NiPt3Si8 (space group Pm-3m) | r²SCAN (remark: doubtful) | energy of mixing from NiSi2 and PtSi2 in the Fm-3m structure 21.82 meV/atom